Computed values

At the DFT-PBEsol level, NaAg2Al3O6 in C2/m, no. 12 shows an average distance between Na and its 6 nearest neighbours of 2.487 angstrom and an average distance between Ag and its 6 nearest neighbours of 2.492 angstrom.
According to DFT-PBEsol, NaLiAl2Si4O12 in C2, no. 5 has an average distance between Na and its 6 nearest neighbours of 2.332 angstrom and an average distance between Li and its 6 nearest neighbours of 2.274 angstrom.
According to DFT-PBEsol, NaLi3V4O12 in C2, no. 5 has an average distance between Na and its 6 nearest neighbours of 2.390 angstrom and an average distance between Li and its 6 nearest neighbours of 2.318 angstrom.
According to DFT-PBE, Na2LiBi3S6 in C2/m, no. 12 has an average distance between Na and its 6 nearest neighbours of 2.910 angstrom and an average distance between Li and its 6 nearest neighbours of 2.842 angstrom.